Computed values

| Formula | System | Method | Remark | Fermi-referenced Mo 3d5/2 XPS binding energy calibrated to a single measured peak [eV] | Mo 3d5/2 relative binding energy (substrate line set to zero) [eV] |
|---|---|---|---|---|---|
| clean Mo(110) | surface Mo atom (bonded to 10 Mo, and to Ta and Cl of the adsorbate; level with the adsorbate-free surface's top heavy atom; one of 2 alike) beside the adsorbed product of the step TaCl5 → TaCl4* + Cl*, surface concentration Γ = 0.89 nm⁻² | PBEsol ΔSCF on r²SCAN+rVV10 geometries | its lab check passed, but had no case like this; the product may have lower forms | 227.57 | -0.33 |